Compound, Space group, Method, Elastic tensor component C11 [GPa], Elastic tensor component C12 [GPa], Elastic tensor component C13 [GPa], Elastic tensor component C22 [GPa], Elastic tensor component C23 [GPa], Elastic tensor component C33 [GPa]
LaPt2Al5, Immm, r²SCAN, 189, 78.2, 50.6, 190, 79.8, 179
Pt3SnBi2, Cmcm, r²SCAN, 154, 109, 87.5, 161, 89.4, 228